When PbS (NaCl type, Fm-3m) is measured, the band gap is 0.42 eV. lead sulfide (space group P2_1/c, no. 14) was studied in hybrid DFT (HSE06), where its computed energy gap equals 1.65 eV.
Within hybrid DFT (HSE06), VReFeSi (space group F-43m, no. 216) is found to have a computed energy gap of 0.52 eV.
Within DD-r²SCANH with spin-orbit coupling, PbHg5Cd12Se6S12 (space group Cm, no. 8) is found to have a computed energy gap of 1.34 eV.
Zn4Fe2Al3Ta3N12 (space group Pc) was studied in hybrid DFT (HSE06), where its computed energy gap equals 2.38 eV.
AlNbMoO6 (space group Cmmm, no. 65) was studied in hybrid DFT (HSE06), where its computed energy gap equals 1.39 eV.
Within hybrid DFT (HSE06), BaNbF7 (space group Pa-3, no. 205) is found to have a computed energy gap of 7.14 eV.
ZnWN2 (space group R3m, no. 160) (start: r²SCAN) was studied in GW (G0W0@r²SCAN), where its computed energy gap equals 0.46 eV.
AlSi29C29N (space group Cm, no. 8) was studied in hybrid DFT (HSE06), where its computed energy gap equals 3.16 eV.
Within hybrid DFT (HSE06), CsCuTe (space group P213) is found to have a computed energy gap of 2.29 eV.
Within r²SCAN+rVV10, Cs12Br13 (space group P2/m, no. 10) is found to have a computed energy gap of 2.46 eV.
Within hybrid DFT (HSE06), Cs2InRhTe2Se2 (space group P2/m, no. 10) is found to have a computed energy gap of 1.17 eV.
Within hybrid DFT (HSE06), Rb2KRh2I9 (space group P-3m1, no. 164) is found to have a computed energy gap of 1.63 eV.
Within hybrid DFT (HSE06), thallium molybdate (space group C2, no. 5) is found to have a computed energy gap of 4.13 eV.
MgGeTeO6 (space group P-31c, no. 163) was studied in DD-r²SCANH with spin-orbit coupling, where its computed energy gap equals 6.33 eV.
Within hybrid DFT (HSE06), AgAlSiO4 (space group P6_3, no. 173) is found to have a computed energy gap of 3.95 eV.
LaYI2Cl4 (space group Amm2, no. 38) was studied in hybrid DFT (HSE06), where its computed energy gap equals 3.72 eV.